Simulation summary

Crystal; Space group; Method; Average electron effective mass [m0]
bismuth chromium protactinium oxide (BiCrPaO₅); C2/c; r2SCAN+U; 1.50
actinium copper tin oxide (Ac₂CuSnO₆); C2/m; DFT (r2SCAN); 7.50
Tl₂TeI₂Cl₄; I4/m; r2SCAN+rVV10; 0.82
Li₆O₅AsBr; F-43m; DFT (r2SCAN); 0.55
barium americium oxide (Ba₆AmO₈); Fm-3m; DFT (r2SCAN); 3.60
sodium chloride (NaCl₅); Cm; r2SCAN+rVV10; 0.92
PmLuSe3; Cmcm; r2SCAN+rVV10; 0.55
V₃Pb₅O₁₂F; P6₃/m; DFT (r2SCAN); 3.90
praseodymium lutetium oxide (PrLuO₃); Pnma; DFT (r2SCAN); 1.80
disilver chromate; I-42m; DFT (r2SCAN); 0.91
Cs-Be-Bi compound Cs₄BeBi₂; R-3m; r2SCAN+rVV10; 0.29
Rb2NaUCl8; P2/m; r2SCAN+U; 24.00
Na5NiO2(CO3); Pmm2; r2SCAN+U; 0.80
Sc3NTe3; P21/c; DFT (r2SCAN); 1.30
cesium potassium thallium bromide (Cs₂KTlBr₆); Fm-3m; r2SCAN+rVV10; 0.46
potassium europium copper fluoride (KEuCu₂F₈); I422; DFT (r2SCAN); 26.00